DFT results

formula & case & theory & result \\
\hline
gaseous InCl2(hfac)⁻ & doublet, anion of: dichloro(hexafluoroacetylacetonato)indium & ωB97X-D3(BJ) & ZPE 1.834 eV \\
gaseous Pd(NH2)(acac)⁺ & doublet, cation of: (acetylacetonato)(amido)palladium & ωB97X-D3(BJ) & ZPE 3.789 eV \\
gaseous MoCl(NCMe)⁻ & quintet, rearranged, anion of: (acetonitrile)chloromolybdenum & ωB97X-D3(BJ) & ZPE 1.274 eV; smallest harmonic wavenumber 55 cm⁻¹; max. harmonic vib. freq. 3105 cm⁻¹ \\
gaseous IrCp(CO)(thf) & name: carbonyl(cyclopentadienyl)(tetrahydrofuran)iridium & ωB97X-D3(BJ) & ZPE 5.808 eV \\